Crystal	Space group	System	Functional	Remark	Result
tetragonal Lu2Sr2BaO5Te	I4mm	-	r2SCAN	-	energy of formation -3.19 eV/atom
monoclinic CdCaC4N4S4	C2	-	LDA	doubtful	mean electron mass 1.64 m_e
tetragonal Y8Ge5S	I-4	neutral V(Ge) center (site 2 of 2), 28 atoms/cell	r2SCAN	-	density of states within about 0.4 eV of the Fermi level 0.739 states/eV per atom
AgAl4	I4/mmm	(101) surface, 11.4 Å film	r2SCAN	doubtful	density of states within about 0.2 eV of the Fermi level 0.394 states/eV per atom